Computed values

[rev-vdW-DF2] Mo(CO)6 adsorbed on Si-terminated tetragonal MoSi2(112) precovered with 3.6 N(CH3)2 per nm², 1.65 nm² cell (remark: this method missed its lab check on clean surfaces; an adsorbed state may be short-lived; it binds differently on the clean surface): change in adsorption energy from the clean surface (positive if weaker) = 0.13 eV
[HSE06-D3(BJ)//r2SCAN+rVV10 with a ωB97M-V cluster correction] Si(111) surface with each topmost Si atom bonded to one H atom, etch step (*Si)SiH2F + H(g) → *Si• + SiH3F(g) (H• breaking the last Si-Si back bond), supercell cross-section 1.15 nm² (remark: r2SCAN+rVV10 missed its lab check on barriers; no saddle was found; semilocal DFT tends to lower or remove radicals' barriers): overall barrier (largest rise from any state to a later one, desorption included) = 0.25 eV